Ag5 Ca1 Mg1 in I-4m2, tetragonal was studied in LDA, where its density of electronic states g(E) within roughly 0.4 eV on either side of the Fermi level equals 0.366 states/eV per atom.
A neutral cobalt-on-tantalum antisite (Co_Ta) in Co7 Ta1 in Fm-3m, cubic (32-atom host supercell) was studied in OFR2, where its density of electronic states g(E) within roughly 0.4 eV on either side of the Fermi level equals 0.986 states/eV per atom, its spin polarization P close to the Fermi level equals -66.10 %, its cell spin magnetic moment equals 42.51 Bohr magnetons and its max. atomic spin moment ms equals 1.990 Bohr magnetons.
Within r²SCAN+D3(BJ), chlorine incorporated on the selenium sublattice (Cl_Se) (site 2 of 3) in ordered HfSe1.5Te0.5 in Pm, monoclinic (1/12 substitution) is found to have a substitution energy of -0.4 eV.
Within PBEsol, the (100) surface of CaIrNiP2 in I-4m2 (5.9 Å film) is found to have a workfunction of 4.1 eV.
Within BEEF-vdW, C2 Cu1 N1 Zr4 in R-3m, rhombohedral is found to have a density of electronic states g(E) within roughly 0.4 eV on either side of the Fermi level of 0.522 states/eV per atom.
The (010) face of O7 Ti2 V2 in P-1, triclinic (t_film = 5.0 Å) was studied in r2SCAN, where its surface energy equals 0.9 J/m².
Within HSE06, the (110) surface of ScZrRuCo in F-43m (4.5 Å film) (remark: doubtful: it includes the strain energy of another functional's geometry) is found to have a surface energy of 2.1 J/m².
The (010) face of ordered Cd0.4Hg0.6S0.2Te0.8 in Cm, monoclinic (t_film = 4.5 Å) was studied in r²SCAN+D4, where its electron affinity χ equals 3.6 eV.
Co2 Cu3 Ti3 in P-62m, hexagonal was studied in HSE06, where its density of electronic states g(E) within roughly 0.2 eV on either side of the Fermi level equals 0.327 states/eV per atom.
Boron incorporated on the silicon sublattice (B_Si) (site 1 of 6) in P2 Pt1 Si3 in P1, triclinic (B doping level: 5.56%) was studied in LDA, where its calculated largest energy gap near the Fermi level equals 0.412 eV and its calculated HOMO-LUMO gap equals 0.000 eV.
Indium incorporated on the magnesium sublattice (In_Mg) in ordered Mg0.5Zn0.5SnAs2 in I-4, tetragonal (1/5 substitution) was studied in r2SCAN, where its lattice parameter a equals 5.984 Å, its length of lattice vector c equals 11.95 Å, its doped-site bond distance d_avg, averaged over the 4 nearest neighbours equals 2.652 Å and its atomic volume change ΔΩ/Ω0 equals 1.105 %.
Within LDA, a two-dimensional (2D) nanosheet of Bi1 Cu1 Zn1 in Cmcm, orthorhombic (1 ML) (remark: doubtful: it includes the strain energy of another functional's geometry) is found to have a heat of formation of 0.1 eV per atom.
A neutral Bi-on-Mg antisite in Mg4Bi3 in I-43d (28-atom cell) was studied in r²SCAN+SOC, where its density of electronic states g(E) within roughly 0.4 eV on either side of the Fermi level equals 0.367 states/eV per atom.
Within PBEsol, the (100) face of ordered Cd0.6Hg0.4Te in Imm2, orthorhombic (t_film = 6.9 Å) is found to have an electron affinity χ of 3.9 eV.
Hf2 Mg3 Sb8 Sr1 Zr2 in C2/m, monoclinic was studied in PET-OMat-S (machine-learned potential), where its bulk elastic modulus equals 56 GPa.
A two-dimensional (2D) nanosheet of Cr1 I1 Se1 in Pmmn, orthorhombic (3-layer stack) was studied in r2SCAN, where its electron affinity χ equals 5.4 eV.